First-principles data

At the HSE level, a Si dangling bond (backed by two Si and one Ge, a model of the Pb1 centre) with As in place of the Si near the interface of SiO$_2$ on fully strained Si$_{0.75}$Ge$_{0.25}$(001) (a$_∥$ = a_Si) (1.0 Å into the Si0.75Ge0.25 from interface 1) (remark: one site in one model; not checked against measurements) shows a passivation reaction energy (negative if exothermic) exchanging atoms with grey As and Si (Fermi level at mid-gap of Si0.75Ge0.25) of -1.41 eV.
According to HISS, substitutional As on a threefold-coordinated Si site with three C neighbors near the 4H-SiC/SiO$_2$ interface (polar faces) (0.8 Å into the 4H-SiC from interface 1, the Si face, (0001), of 4H-SiC against SiO2) (remark: one site in one model; not checked against measurements) has a passivation reaction energy (negative if exothermic) exchanging atoms with grey As and Si (Fermi level at mid-gap of 4H-SiC) of 0.34 eV.